Simulation summary

Q: What does r2SCAN meta-GGA give for ordered Ta₀.₅Nb₀.₅C (I4₁/amd)?
A: The bulk modulus K is 326 GPa.

Q: What does r2SCAN+rVV10 give for HgMnTe₂ (P-4m2)?
A: The bulk modulus K is 43 GPa.

Task: estimate the r2SCAN meta-GGA result for RbNaDy2O4 (P63mc).
Answer: bulk modulus K 89 GPa

Task: estimate the r2SCAN+rVV10 result for K₂Si₇As₆ (C2/m).
Answer: bulk modulus K 33 GPa